Computed values

With harmonic transition-state theory on rev-vdW-DF2, we obtain for loss of one I atom from adsorbed SiFI2 to the surface, forming SiFI* and I*, on Si-terminated CoSi2(111) (remark: this method missed its lab check on barriers) a log10 of the forward rate constant in s⁻¹ (200 °C) of 12.1, a log10 of the forward rate constant in s⁻¹ (300 °C) of 12.1, a log10 of the forward rate constant in s⁻¹ (400 °C) of 12.1 and a log10 of the backward rate constant in s⁻¹ (300 °C, per site at unit coverages) of 8.9.
With HSE06 on r2SCAN geometries, we obtain for an In atom (bonded to 5 O; 3.06 Å from the defect) at an O vacancy holding two H (charge 0; as two H on metals; the missing O was bonded to 2 In and 1 Zn; nearest metals Zn at 1.9 Å, In at 2.0 Å, In at 2.1 Å, In at 3.1 Å and In at 3.4 Å) in amorphous In-Zn oxide (In:Zn = 1:1) (remark: such values missed their lab check, which had only other elements; a learned potential made the glass; includes a lasting rearrangement of the glass) a quadrupole coupling C_Q of ¹¹⁵In of 252 MHz.
With HSE06 ΔSCF on r2SCAN+rVV10 geometries, we obtain for a C atom (bonded to 3 H and C; one of 2 alike) of intact adsorbed acetylacetone (enol) on bare m-ZrO2(-111) surface (surface coverage 0.75 nm⁻²) (remark: not checked against measurements; at best metastable, as a reacted form is lower) a core-level C 1s binding-energy shift (relative to C bonded to 3 H and C in gaseous Hacac, 1.50 Å from its heavy neighbour) of -1.09 eV.
With optB88-vdW//rev-vdW-DF2, we obtain for CoF2 adsorbed on Co(0001) (remark: the same calculation in rev-vdW-DF2 missed its lab check on binding energies) a harmonic free energy of adsorption at 10 Pa (200 °C) of -1.48 eV, a harmonic free energy of adsorption at 10 Pa (300 °C) of -1.22 eV and a harmonic free energy of adsorption at 10 Pa (400 °C) of -0.97 eV.
Calculations on the gas-phase ligand exchange TiCpCl3 + AlH3 → TiHCpCl2 + AlH2Cl with PBE0-D3(BJ)//ωB97X-D3(BJ) (remark: not checked against measurements) yield a reaction enthalpy at 298 K of -9.6 kJ/mol.
With rev-vdW-DF2, we obtain for NO adsorbed on the Rh (211) facet a zero-point energy change on adsorption of 0.06 eV, a net Bader charge on the adsorbate of -0.38 e, a work function change on adsorption (one adsorbate per 1.07 nm²) of 0.22 eV and a highest harmonic wavenumber of the adsorbate of 1590 cm-1.
With DD-RSH-CAM, we obtain for Zn on Mo's site in 2H-MoSe2 [P63/mmc] a zero phonon line (hole capture at charge -2) of 1.07 eV, a relaxation energy (hole capture at charge -2) of 0.06 eV, an emission peak if radiative (hole capture at charge -2) of 1.01 eV and an emission width at 300 K (hole capture at charge -2) of 0.13 eV.
Calculations on HF-assisted hydrolysis of the Si–N bond in the silicon nitride cluster model Si(OH)3-NH2 in aqueous solution (3 extra explicit H2O, [etchant] = 1 M, associative pathway) with LC-ωPBE-D3(BJ)/SMD//B3LYP-D4 (remark: this method missed its lab check; the change with temperature is unreliable; another path, with a much lower barrier, may be taken instead; ωB97M-V's Si-N barriers are far below those from measured etch rates) yield a log10 of the Eyring rate per bond in s⁻¹ (80 °C, 1 mol/L of etchant) of 8.7.
Calculations on the aqueous half-reaction [CeF2(H2O)6]²⁺ + e⁻ ⇌ [CeF2(H2O)6]⁺ with PBE0-D3(BJ)/SMD//B3LYP-D4 with no outer waters and a literature proton hydration energy (remark: the same calculation in ωB97M-V/SMD missed its lab check; the method's mean absolute error on like measurements is 0.38 V) yield a standard reduction potential vs SHE of 1.50 V.
Calculations on a zirconium–vacancy defect pair (Zr_Hf–V_O) in monoclinic HfO2 [P21/c] (O site with 4 Hf ligands, mean bond length 2.20 Å, net spin moment 0 μB when the charge is 0 and 1 μB when it is -1) with HISS (remark: such barriers missed their lab check, and real ones can be far lower) yield a classical capture barrier from the configuration-coordinate curves (electron capture at charge 0) of 0.00 eV and a Marcus capture barrier (electron capture at charge 0) of 0.01 eV.
With optB88-vdW//rev-vdW-DF2, we obtain for loss of one H atom from adsorbed H2O to the surface, forming OH* and H*, on Si-terminated NbSi2(10-12) (remark: not checked against measurements) a reaction energy (each species adsorbed separately) of -1.25 eV.
With DD-r2SCAN, we obtain for beryllium at a substitutional site in cubic diamond (C) (total magnetization (μB): 2 for q = 0, 1 for q = -1) (remark: the spin is unsure) a mass-weighted displacement ΔQ between the charge states (0/-1) of 0.44 amu^½ Å and a largest displacement of an atom between the charge states (0/-1) of 0.09 Å.